DFT results

Calculations on Ga2AsBi (No. 156) with DFT (LDA) (remark: doubtful) yield a second-order elastic constant C44 of 23.42 GPa, a Voigt-Reuss-Hill Poisson ratio ν_VRH of 0.330, an aggregate compressional wave velocity V_P of 3.538 km s⁻¹, a transverse elastic wave velocity in the polycrystal of 1.784 km s⁻¹ and a θ_D from elastic constants of 199.1 K.

Calculations on Sr3GaN3 (No. 176) with PET-OMat-S (machine-learned potential) yield a second-order elastic constant C44 of 38.34 GPa, a Voigt-Reuss-Hill Poisson ratio ν_VRH of 0.242, an aggregate compressional wave velocity V_P of 4.937 km s⁻¹, a transverse elastic wave velocity in the polycrystal of 2.881 km s⁻¹ and a θ_D from elastic constants of 352.8 K.

With PET-OMat-S (machine-learned potential), we obtain for Pd6GeSi2 (No. 189) a second-order elastic constant C44 of 80.40 GPa, a Voigt-Reuss-Hill Poisson ratio ν_VRH of 0.396, an aggregate compressional wave velocity V_P of 4.718 km s⁻¹, a transverse elastic wave velocity in the polycrystal of 1.958 km s⁻¹ and a θ_D from elastic constants of 268.7 K.

With PET-OMAD-S (machine-learned potential), we obtain for ordered Na0.5Li0.5Ca3N (No. 187) a second-order elastic constant C44 of 0.86 GPa and a highest Γ-point phonon frequency of the simulation cell of 533.3 1/cm.

Calculations on CoPt3Pd8Ni4 (No. 160) with MACE-MPA-0 (machine-learned potential) yield a second-order elastic constant C44 of 51.02 GPa and a highest Γ-point phonon frequency of the simulation cell of 262.8 1/cm.

Calculations on Ag4AlGa3O8 (R-3m) with SevenNet-l3i5 (machine-learned potential) yield a second-order elastic constant C44 of 16.11 GPa, a highest Γ-point phonon frequency of the simulation cell of 636.4 1/cm, a mixing energy relative to AgGaO2 and AgAlO2 in the R-3m structure of 3.264 meV atom⁻¹ and a Voigt-Reuss-Hill Poisson ratio ν_VRH of 0.354.

Calculations on ordered GaP0.6As0.4 (No. 160) with MACE-MPA-0 (machine-learned potential) yield a second-order elastic constant C44 of 36.15 GPa, a Voigt-Reuss-Hill Poisson ratio ν_VRH of 0.274, a Vickers hardness H_V from an empirical formula of 6.071 GPa, an aggregate compressional wave velocity V_P of 5.375 km s⁻¹, a transverse elastic wave velocity in the polycrystal of 2.998 km s⁻¹ and a θ_D from elastic constants of 354.9 K.

Calculations on Au2HgSiTe4 (No. 121) with DFT (LDA) (remark: doubtful) yield a second-order elastic constant C44 of 26.87 GPa, a Voigt-Reuss-Hill Poisson ratio ν_VRH of 0.372, an aggregate compressional wave velocity V_P of 3.223 km s⁻¹, a transverse elastic wave velocity in the polycrystal of 1.454 km s⁻¹ and a θ_D from elastic constants of 158.3 K.

With MACE-MPA-0 (machine-learned potential), we obtain for Hf2Ta2VC5 (No. 160) a second-order elastic constant C44 of 229.8 GPa and a Voigt-Reuss-Hill Poisson ratio ν_VRH of 0.228.

Calculations on PtSi4 (No. 125) with PET-OMat-S (machine-learned potential) yield a second-order elastic constant C44 of 37.82 GPa.

With SevenNet-0 (machine-learned potential), we obtain for VAlBi (No. 151) a second-order elastic constant C44 of 8.68 GPa.

With DFT (LDA), we obtain for ordered ZnSe0.5S0.5 (No. 115) a second-order elastic constant C44 of 46.62 GPa, a Voigt-Reuss-Hill Poisson ratio ν_VRH of 0.311, an aggregate compressional wave velocity V_P of 4.999 km s⁻¹, a transverse elastic wave velocity in the polycrystal of 2.619 km s⁻¹ and a θ_D from elastic constants of 320.1 K.

Calculations on PbCdTe2 (No. 166) with DFT-PBE yield a second-order elastic constant C44 of 19.98 GPa.

Calculations on CsErS4 (No. 125) with MACE-MPA-0 (machine-learned potential) (remark: not the ground state) yield a second-order elastic constant C44 of 14.40 GPa, a highest Γ-point phonon frequency of the simulation cell of 444.7 1/cm, a Voigt-Reuss-Hill Poisson ratio ν_VRH of 0.292, an aggregate compressional wave velocity V_P of 3.878 km s⁻¹, a transverse elastic wave velocity in the polycrystal of 2.101 km s⁻¹ and a θ_D from elastic constants of 236.4 K.

Calculations on CdSiCTe (No. 160) with PET-OMat-S (machine-learned potential) yield a second-order elastic constant C44 of 9.10 GPa, a Voigt-Reuss-Hill Poisson ratio ν_VRH of 0.334, an aggregate compressional wave velocity V_P of 3.610 km s⁻¹, a transverse elastic wave velocity in the polycrystal of 1.802 km s⁻¹ and a θ_D from elastic constants of 212.2 K.

Calculations on ordered LiTa0.5Nb0.5O3 (No. 146) with MACE-MPA-0 (machine-learned potential) yield a second-order elastic constant C44 of 64.16 GPa, a Voigt-Reuss-Hill Poisson ratio ν_VRH of 0.235, an aggregate compressional wave velocity V_P of 5.838 km s⁻¹, a transverse elastic wave velocity in the polycrystal of 3.436 km s⁻¹ and a θ_D from elastic constants of 510.2 K.